First-principles data

Q: What does SevenNet-0 (machine-learned potential) give for cubic Pt3Au [Pm-3m, No. 221]?
A: The alloy formation energy referenced to the Fm-3m phases of platinum and gold is 57.87 meV atom⁻¹.

Q: What does WC give for L12 PtAu3 (remark: doubtful: it includes the strain energy of another functional's geometry)?
A: The alloy formation energy referenced to the Fm-3m phases of platinum and gold is 35.60 meV atom⁻¹.